Task: estimate the HSE06 hybrid DFT result for N on B's site next to a vacancy of B in h-BN (P63/mmc) (at the measured lattice, charge 0, spin 1/2, about Cs symmetry, nucleus: B with 3 N at 1.40 to 1.46 Å, 2.84 Å from the atom with the most spin) (remark: in a test radical the isotropic part was over 25% off the all-electron value).
Answer: ¹¹B isotropic HFCC -9.18 MHz and axial part b of the boron-11 hyperfine tensor (where A∥ = a + 2b) 2.65 MHz